According to PBEsol ΔSCF on r2SCAN+rVV10 geometries, an N atom (bonded to 2 C and Hf; accepting an H bond from N; one of 3 alike) of intact adsorbed Hf(NMe2)4 on AlN(10-10) slab with each top Al terminated by a single NH<sub>2</sub> and each top N by a single H (θ = 1.08 nm⁻²) (remark: not checked against measurements) has a N 1s ΔBE (ref.: N bound to 2 C and 1 Hf in gaseous Hf[N(CH3)2]4) of -1.48 eV.

According to PBEsol ΔSCF on HSE06 geometries, an N atom (bonded to 1 H at 1.02 Å and 2 Si at 1.69 to 1.72 Å; 2.8 Å from the defect's centre; 2.8 Å into the amorphous Si3N4 from the interface at the metal face (0001) of Al0.25Ga0.75N) at an N dangling bond (backed by two Si and one Ga) (charge -1; 1.1 Å into the amorphous Si3N4 from the interface at the metal face (0001) of Al0.25Ga0.75N) in a stack of Si<sub>3</sub>N<sub>4</sub> on polar-face Al<sub>0.25</sub>Ga<sub>0.75</sub>N (remark: atoms' shifts narrowly missed their lab check; one small model of the interface) has a N 1s CLS vs. the same atom with the defect absent of -0.76 eV, a contribution of initial-state effects to the nitrogen 1s XPS shift compared with the same atom without the defect of -0.75 eV and a core-hole screening contribution to the N 1s shift with respect to the same atom in the absence of the defect of -0.01 eV.

According to PBEsol ΔSCF on r2SCAN+rVV10 geometries, an N atom (in C7H14HfN3; bonded to 2 C and Hf; accepting an H bond from N) of the adsorbed product of the step N-Hf(C5H5)(NMe2)2* + N2H4 → N-Hf(C5H5)(NMe2)(NHNH2)* + HNMe2 (earlier: HfCp(NMe2)3 binds at N-H and loses NMe2 as HNMe2) on β-Si3N4(0001) with 6.0 NH2 and 6.0 NH per nm² (coverage 0.67 per nm²) (remark: not checked against measurements; the product may have lower forms) has a N 1s CLS referenced to N bonded to 2 C and Hf in free CpHf(NMe2)3, average of 3 like atoms of -1.25 eV.

According to PBEsol ΔSCF on HSE06 geometries, an N atom (bonded to 3 Si at 1.71 to 1.83 Å; 3.1 Å from the defect's centre; 0.4 Å into the Si from the interface) at an N vacancy with added 2 F (charge +1; 0.2 Å into the Si from the interface) in a stack of Si<sub>3</sub>N<sub>4</sub> on (001) silicon (remark: atoms' shifts narrowly missed their lab check; one small model of the interface) has a N 1s CLS vs. the same atom with the defect absent of 0.43 eV, a contribution of initial-state effects to the nitrogen 1s XPS shift compared with the same atom without the defect of 0.58 eV and a core-hole screening contribution to the N 1s shift with respect to the same atom in the absence of the defect of -0.15 eV.

At the PBEsol ΔSCF on r2SCAN+rVV10 geometries level, an N atom (bonded to 2 C and Si) of intact adsorbed SiH3(NMe2) on Mo(110)-(2×1) with 0.5 ML of O in threefold hollow sites (θ = 0.89 nm⁻²) (remark: not checked against measurements; at best metastable, as a reacted form is lower) shows a core-level N 1s binding-energy shift (relative to N bonded to 2 C and Si in gaseous SiH3(NMe2), after adding the adsorbate-free surface's work function) of -0.59 eV.

At the PBEsol ΔSCF on r2SCAN+rVV10 geometries level, an N atom (in C8H24N4Ta; bonded to 2 C and Ta, and to Ru of the surface; one of 3 alike) of the adsorbed product of the step Ta(NMe2)5 → Ta(NMe2)4* + NMe2* on bare Ru(0001) (coverage 0.99 per nm²) (remark: not checked against measurements; the product may have lower forms) shows a core-level N 1s binding-energy shift (relative to N bonded to 2 C and Ta in gaseous Ta(NMe2)5, a mean over 5 such atoms, after adding the adsorbate-free surface's work function) of 1.31 eV.

According to r2SCAN ΔSCF, the B-N pair (B<sub>Mg</sub>–N<sub>O</sub>) in MgO (magnesium monoxide) [Fm-3m] (charge 0, atom: N with 1 B at 1.41 Å and 5 Mg at 2.12 to 2.28 Å, part of the defect) (remark: such values missed their lab check) has a N 1s XPS chemical shift vs. N on the O site (q = -1) of 2.48 eV, an initial-state N 1s binding-energy shift with respect to the N_O defect with charge -1 of 2.24 eV and a final-state relaxation contribution to the N 1s BE shift (reference: N on the O sublattice at charge -1) of 0.24 eV.

According to r2SCAN ΔSCF, the N-Nb pair (N<sub>O</sub>–Nb<sub>Hf</sub>) in monoclinic hafnium(IV) oxide (charge 0, on the O site with 4 Hf at 2.14 to 2.25 Å, atom: N with 1 Nb at 1.94 Å and 3 Hf at 2.19 to 2.27 Å, part of the defect) (remark: such values missed their lab check) has a N 1s XPS chemical shift vs. N on the O site (q = -1) of 0.76 eV, an initial-state N 1s binding-energy shift with respect to the N_O defect with charge -1 of 0.93 eV and a final-state relaxation contribution to the N 1s BE shift (reference: N on the O sublattice at charge -1) of -0.17 eV.

According to HSE06 ΔSCF, an N atom (bonded to 2 Si at 1.73 to 1.74 Å and 1 Ga at 1.88 Å; 2.9 Å from the defect's centre; 1.1 Å into the amorphous Si3N4 from the interface at the Ga face (0001) of GaN) at an N dangling bond (backed by two Si and one Ga) (charge -1; 1.3 Å into the amorphous Si3N4 from the interface at the Ga face (0001) of GaN) in a stack of Si<sub>3</sub>N<sub>4</sub> on polar-face GaN (remark: atoms' shifts narrowly missed their lab check; one small model of the interface; includes this model's interface dipole) has a N 1s binding energy shift referenced to the average in the interior of defect-free GaN of -1.04 eV.

According to HSE06 ΔSCF on r2SCAN+rVV10 geometries, an N atom (in C2H6N; bonded to 2 C, and to Si of the surface) of reacted HfCp(NMe2)3 (split into C9H17FHfN2 (with F from the slab, with no bond to the surface) and C2H6N (on Si)) on fluorine-passivated Si(100)-2×1 surface with a single F on every dimer atom (θ = 0.85 nm⁻²) (remark: not checked against measurements; other products may be lower) has a N 1s CLS referenced to N bonded to 2 C and Hf in free CpHf(NMe2)3, average of 3 like atoms of 1.16 eV.

According to PBEsol ΔSCF on r2SCAN+rVV10 geometries, an N atom (in C4H12NSi; bonded to H, C and Si, and to Ti of the surface) of the adsorbed product of the step SiH2(NHtBu)2 → SiH2(NHtBu)* + NHtBu* on clean (100)-oriented TiN surface (θ = 0.86 nm⁻²) (remark: not checked against measurements; the program warned about the relaxation's electronic state; the product may have lower forms; the hole is probably overscreened in this small cell) has a core-level N 1s binding-energy shift (relative to N bonded to H, C and Si in gaseous SiH2(NHtBu)2, after adding the adsorbate-free surface's work function) of -1.02 eV.

At the HSE06 ΔSCF on r2SCAN+rVV10 geometries level, an N atom (bonded to 2 H and C, and to Al of the surface) of intact adsorbed MeNH2 on clean α-Al<sub>2</sub>O<sub>3</sub>(0001) slab (θ = 0.73 nm⁻²) (remark: not checked against measurements) shows a core-level N 1s binding-energy shift (relative to N bonded to 2 H and C in gaseous MeNH2) of 1.69 eV.

At the r2SCAN ΔSCF on HSE06 geometries level, an N atom (bonded to 3 Si at 1.69 to 1.94 Å; 4.3 Å from the defect's centre; 1.8 Å into the amorphous Si4O5N2 from the interface) at a Si dangling bond (backed by three Si, a model of the Pb1 centre) with added O (charge -1; 0.2 Å into the Si from the interface) in a stack of Si<sub>4</sub>O<sub>5</sub>N<sub>2</sub> on (001) silicon (remark: atoms' shifts narrowly missed their lab check; one small model of the interface) shows a N 1s CLS vs. the same atom with the defect absent of -1.31 eV.

At the PBEsol ΔSCF on r2SCAN+rVV10 geometries level, an N atom (in C4H12HfN2; bonded to 2 C and Hf; accepting an H bond from O) of the adsorbed product of the step O-H* + O-Hf(NMe2)3* → (O)2Hf(NMe2)2* + HNMe2 (earlier: Hf(NMe2)4 binds at O-H and loses NMe2 as HNMe2) on (-111)-oriented monoclinic ZrO<sub>2</sub> after surface hydroxylation (4.5 × 10¹⁴ OH/cm² in bridging sites) (θ = 0.75 nm⁻²) (remark: not checked against measurements; the product may have lower forms) shows a N 1s ΔBE (ref.: N bound to 2 C and 1 Hf in gaseous Hf[N(CH3)2]4) of -0.57 eV.

According to HSE06 ΔSCF on r2SCAN geometries, the N-Sn pair (N<sub>C</sub>–Sn<sub>C</sub>) in C (carbon) [Fd-3m] (charge -1, atom: N with 2 C at 1.35 Å and 1 Sn at 1.84 Å, part of the defect) (remark: such values missed their lab check; one k-point can split like atoms by about 0.3 eV) has a N 1s XPS chemical shift vs. N on the C site (q = +1) of -7.47 eV.

At the HSE06 ΔSCF level, an N atom (bonded to 3 Si at 1.67 to 1.79 Å; 3.3 Å from the defect's centre; 4.1 Å into the amorphous Si3N4 from the interface) at a Si dangling bond (backed by three N) with B in place of the Si (charge 0; 6.6 Å into the amorphous Si3N4 from the interface) in a stack of layer of SiO<sub>2</sub> on top of Si<sub>3</sub>N<sub>4</sub> (remark: atoms' shifts narrowly missed their lab check; one small model of the interface) shows a N 1s CLS vs. the same atom with the defect absent of -0.03 eV.

At the r2SCAN ΔSCF on r2SCAN+rVV10 geometries level, an N atom (in C10H28N5Ta; bonded to 2 C and Ta; N-C 1.45 to 1.46 Å, N-Ta 2.01 Å; one of 3 alike) of reacted Ta(NMe2)5 (split into C10H28N5Ta (on Ir and O) and 2 × H (on Ir)) on Ir(111), with a quarter layer of O in fcc hollows (2×2) (coverage 0.98 per nm²) (remark: not checked against measurements; other products may be lower) shows a core-level N 1s binding-energy shift (relative to N bonded to 2 C and Ta in gaseous Ta(NMe2)5, a mean over 5 such atoms, after adding the adsorbate-free surface's work function) of 0.58 eV, an initial-state part of the N 1s shift (relative to N bonded to 2 C and Ta in gaseous Ta(NMe2)5, a mean over 5 such atoms, after adding the adsorbate-free surface's work function) of 2.08 eV and a final-state (screening) part of the N 1s shift (relative to N bonded to 2 C and Ta in gaseous Ta(NMe2)5, a mean over 5 such atoms, after adding the adsorbate-free surface's work function) of -1.50 eV.

According to PBEsol ΔSCF on r2SCAN+rVV10 geometries, an N atom (in C2H8N, which has no bond to the surface; bonded to 2 H and 2 C; donating 2 H bonds to O) of reacted HNMe2 (turned into C2H8N (with H from the slab, with no bond to the surface)) on (001)-oriented anatase TiO<sub>2</sub> after surface hydroxylation (4.7 × 10¹⁴ terminal OH groups/cm²) (θ = 0.78 nm⁻²) (remark: not checked against measurements; the real surface's full reconstruction is left out; other products may be lower) has a N 1s CLS vs. N bonded to H and 2 C in gas-phase HNMe2 of 2.14 eV.

According to PBEsol ΔSCF on r2SCAN+rVV10 geometries, an N atom (in C11H25HfN3; bonded to H, 2 C and Hf) of reacted HfCp(NMe2)3 (turned into C11H25HfN3 (with H2 from the slab, on O)) on hydroxylated β-Ga<sub>2</sub>O<sub>3</sub>(010) surface with 5.8 terminal and 5.8 bridging OH groups per nm² (θ = 0.73 nm⁻²) (remark: not checked against measurements; other products may be lower) has a N 1s CLS referenced to N bonded to 2 C and Hf in free CpHf(NMe2)3, average of 3 like atoms of 2.56 eV.

At the r2SCAN ΔSCF level, an N atom (bonded to 5 Ti at 1.98 to 2.12 Å; 2.2 Å from the defect's centre; 1.0 Å into the electrode from the electrode's outer plane that the polarization points towards) at a Ti vacancy (2.3 Å into the electrode from the electrode's outer plane that the polarization points towards) in a stack of orthorhombic Hf<sub>0.5</sub>Zr<sub>0.5</sub>O<sub>2</sub> thin film between (111)-oriented TiN electrodes, with 5.6 additional oxygen atoms per square nanometer (remark: atoms' shifts narrowly missed their lab check; one small model of the interface; the oxide has a head-to-head domain wall) shows a N 1s CLS vs. the same atom with the defect absent of -0.63 eV.

At the PBEsol ΔSCF on HSE06 geometries level, an N atom (bonded to 1 Al at 1.89 Å and 3 Ga at 1.95 to 1.97 Å; 3.9 Å from the defect's centre; 6.1 Å into the Al0.25Ga0.75N from the interface at the N face (000-1) of Al0.25Ga0.75N) at interstitial H (charge -1; 4.8 Å into the Al0.25Ga0.75N from the interface at the N face (000-1) of Al0.25Ga0.75N) in a stack of Al<sub>2</sub>O<sub>3</sub> film on the Al<sub>0.25</sub>Ga<sub>0.75</sub>N(0001) substrate (remark: atoms' shifts narrowly missed their lab check; one small model of the interface; the glass has partly ordered) shows a N 1s binding energy shift referenced to the average in the interior of defect-free Al<sub>0.25</sub>Ga<sub>0.75</sub>N of -0.27 eV, an initial-state part of ΔE<sub>B</sub>(N 1s) w.r.t. the mean E<sub>B</sub> of interior sites in Al<sub>0.25</sub>Ga<sub>0.75</sub>N with the defect absent of -0.27 eV and a core-hole screening term in the nitrogen 1s photoemission shift from the mean line inside the Al<sub>0.25</sub>Ga<sub>0.75</sub>N before the defect is introduced of 0.00 eV.

At the HSE06 ΔSCF level, an N atom (bonded to 3 Ga at 1.83 to 1.84 Å; 2.1 Å from the defect's centre; 4.2 Å into the GaN from the interface at the Ga face (0001) of GaN) at a Ga vacancy (charge -3; 3.4 Å into the GaN from the interface at the Ga face (0001) of GaN) in a stack of Al<sub>2</sub>O<sub>3</sub> film on the GaN(0001) substrate (remark: atoms' shifts narrowly missed their lab check; one small model of the interface; the glass has partly ordered; includes a wider rearrangement of the stack) shows a N 1s CLS vs. the same atom with the defect absent of -2.53 eV.

At the PBEsol ΔSCF on r2SCAN+rVV10 geometries level, an N atom (in C9H17N2O3Zr; bonded to 2 C and Zr; one of 2 alike) of the adsorbed product of the step O-Zr(C5H5)(NMe2)2* + O3 → O-Zr(NMe2)2(C5H5O3)* (earlier: ZrCp(NMe2)3 binds at O-H and loses NMe2 as HNMe2) on α-cristobalite SiO<sub>2</sub>(101) with 4.9 Q³ silanols/nm² (θ = 0.61 nm⁻²) (remark: not checked against measurements; the product may have lower forms) shows a N 1s core-level binding-energy shift relative to N bonded to 2 C and Zr in gaseous ZrCp(NMe2)3, averaged over 3 such atoms of 0.45 eV.

According to PBEsol ΔSCF on r2SCAN+rVV10 geometries, an N atom (bonded to H, C and N, and to Ta of the surface) of intact adsorbed benzotriazole on bare cubic TaN(100), distorted (coverage 0.65 per nm²) (remark: not checked against measurements; the thin slab distorts; the surface is metastable, as it has a lower form; the slab is probably too thin, so it may be 0.4 eV off) has a core-level N 1s binding-energy shift (relative to N bonded to H, C and N in gaseous benzotriazole, after adding the adsorbate-free surface's work function) of -2.69 eV.

At the HSE06 ΔSCF on r2SCAN geometries level, the N-O pair (N<sub>P</sub>–O<sub>P</sub>) in zinc-blende indium monophosphide (charge -1, atom: N with 4 In at 2.20 to 2.34 Å, part of the defect) (remark: such values missed their lab check; one k-point can split like atoms by about 0.3 eV) shows a N 1s XPS chemical shift vs. N on the P site (q = 0) of -0.77 eV.

According to all-electron r2SCAN ΔSCF on r2SCAN+rVV10 geometries, an N atom (bonded to 3 Si) of gaseous trisilylamine (SiH3(NSi2H6)) (molecule in isolation) has a ΔE<sub>B</sub>(N 1s) relative to N bound to 3 H in NH<sub>3</sub>(g) of -1.68 eV.

According to PBEsol ΔSCF on r2SCAN+rVV10 geometries, an N atom (bonded to H, C and N) of intact adsorbed 1,2,4-triazole on bare Co(0001) (coverage 1.19 per nm²) (remark: not checked against measurements) has a core-level N 1s binding-energy shift (relative to N bonded to H, C and N in gaseous triazole, after adding the adsorbate-free surface's work function) of -1.50 eV.

At the HSE06 ΔSCF on r2SCAN+rVV10 geometries level, an N atom (in C4H13N2OSn; bonded to 2 C and Sn) of the adsorbed product of the step O-Sn(NMe2)3* + H2O → O-Sn(NMe2)2(OH)* + HNMe2 (earlier: Sn(NMe2)4 binds at O-H and loses NMe2 as HNMe2) on a-InGaZnO<sub>4</sub> functionalized with OH at 6.9 groups/nm² (θ = 0.86 nm⁻²) (remark: not checked against measurements; one small patch, and a learned potential made the glass; the surface is metastable, as it has a lower form; the product may have lower forms) shows a nitrogen 1s binding energy minus that of nitrogen bonded to 2 carbon atoms and one tin atom in gaseous Sn(NMe2)4 of -1.35 eV.

According to PBEsol ΔSCF on r2SCAN+rVV10 geometries, an N atom (bonded to 2 C and Zr, and to Ru of the surface; one of 2 alike) of intact adsorbed ZrCp(NMe2)3 on clean (110)-oriented RuAl surface (θ = 1.00 nm⁻²) (remark: not checked against measurements) has a core-level N 1s binding-energy shift (relative to N bonded to 2 C and Zr in gaseous ZrCp(NMe2)3, a mean over 3 such atoms, after adding the adsorbate-free surface's work function) of 0.66 eV.

According to RPBE ΔSCF on r2SCAN+rVV10 geometries, an N atom (in C6H18N3Ti; bonded to 2 C and Ti; one of 2 alike) of the adsorbed product of the step Ti(NMe2)4 → Ti(NMe2)3* + NMe2* on W(110)-(2×1) with 0.5 ML of O in threefold hollow sites (θ = 0.88 nm⁻²) (remark: not checked against measurements; the product may have lower forms) has a N 1s BE shift vs. N bonded to 2 C and Ti in Ti(NMe2)4(g) (adsorbate-free surface WF added) of -0.01 eV.

According to HSE06 ΔSCF on r2SCAN geometries, a vacancy of N next to interstitial H in h-BN [P63/mmc] (at the measured lattice, charge 0, atom: N with 3 B at 1.46 to 1.51 Å, 2.4 Å from the defect) (remark: such values missed their lab check) has a N 1s core-level shift relative to the perfect crystal of 0.16 eV.

According to PBEsol ΔSCF on r2SCAN+rVV10 geometries, an N atom (in C6H16NSi; bonded to 2 C and Si) of reacted SiH3(NiPr2) (split into C6H16NSi (on O) and H (on Zn)) on hydroxylated wurtzite ZnO(0001), with 5.6 bridging OH per nm² (coverage 0.92 per nm²) (remark: not checked against measurements; the slab has an unscreened polarization field; other products may be lower) has a N 1s binding energy shift relative to N bonded to 2 C and Si in gas-phase SiH<sub>3</sub>(NiPr<sub>2</sub>) of -2.07 eV.